Q: What does DFT-PBEsol give for a sheet of MgPbO2 (+1.5% biaxial strain in its plane)?
A: The mean nearest-neighbor separation is 2.104 angstrom, the thickness d from the bottommost to the topmost atom is 1.496 angstrom, the distance from oxygen to the closest atom in its first coordination shell is 2.031 angstrom and the longest O–neighbour distance in the first coordination sphere is 2.031 angstrom.

Task: estimate the DFT (r2SCAN) result for ordered In0.75Ga0.25Se (I422, #97) (at 0.5 GPa).
Answer: mean atomic volume 27 Å³ per atom